Within r2SCAN on HSE06 geometries, the complex formed by a N interstitial and a N interstitial in AlN (charge +1, spin 1/2, about C1 symmetry, nucleus: N with 1 N at 1.39 Å and 3 Al at 1.88 to 1.97 Å, 2.38 Å from the atom with the most spin) (remark: in a test radical the isotropic part was over 25% off the all-electron value) is found to have a ¹⁴N isotropic hyperfine coupling constant of 5.74 MHz and an axial part b of the ¹⁴N hyperfine interaction (A∥ = a_iso + 2b) of 3.64 MHz.